First-principles data

The (111) surface of Ti (Fm-3m) (4.7 Å film) was studied in DFT-LDA, where its density of states within about 0.2 eV of the Fermi level equals 2.138 states/eV per atom.